Computed values

r²SCAN+rVV10 on rescaled rev-vdW-DF2 geometries run on inward diffusion of O at the TiN(100) surface, adsorbed oxygen at 5.6 atoms per nm² (4 per cell), only the most loosely bound atom below the surface, moving from its most favorable site at most 2.15 Å deep to the most favorable one between 2.15 and 4.3 Å deep (remark: not checked against measurements; a host atom moved far off its site; the saddle leads to a state with a displaced host atom; not the effective barrier, as the route passes a lower minimum that would trap the atom) finished: saddle-point energy relative to the initial site, ZPE not included = 2.37 eV
r²SCAN+rVV10 run on rearranged bare-surface C54-TiSi₂(001) with 3.8 O atoms per nm² adsorbed, 1.57 nm² surface cell (remark: a rebuilt layer, which a real surface needn't reach; from a provisional projection) finished: avg. ICOHP of intact Ti–Si/Ti–Ti back bonds, before modification, surface Ti binding 1 added O = -1.73 eV, ICOHP_avg of unbroken back bonds to Si and Ti (modified surface, surface Ti bonded to 1 added O) = -1.66 eV
optB88-vdW//rev-vdW-DF2 run on the reaction CH3OH* → CH3O* + H* on Rh(111) precovered with 11.9 F per nm², 1.01 nm² cell (remark: the same calculation in rev-vdW-DF2 missed its lab check on clean surfaces' barriers) finished: activation energy (Ea) relative to the adsorbed reactant state = 2.15 eV, Ea of the reverse step, with the products adsorbed apart as the reference = 0.68 eV, saddle-point energy with respect to the gaseous reactant = 0.64 eV, transition-state destabilization relative to the clean surface, both energies referenced to the gas (positive = less stable) = 0.49 eV
TASK run on an O vacancy with 2 La in place of 2 Hf beside it near the interface of amorphous HfO2 on monolayer WS2, 1.1 Å into the amorphous HfO2 from interface 1 (remark: one site in one model; a metastable level in HSE06; a nearby site is lower; a lower state of another sort isn't counted; involves a charge at which the stack's own anions bond to each other; the same calculation in HSE06 missed its lab check) finished: trap level Et(+2/+1) measured from EV of the WS₂ monolayer = 0.34 eV